Computed values

Ti3Co in Pm-3m was studied in MEAM (force field) (remark: doubtful: the cell and its end members may not have kept one structure), where its mixing energy relative to Ti and Co in the Fm-3m structure equals -134.5 meV per atom. Within PET-OMat-S (machine-learned potential), TiCo in P4/mmm (remark: doubtful: the cell and its end members may not have kept one structure) is found to have a mixing energy relative to Ti and Co in the Fm-3m structure of -428.2 meV per atom.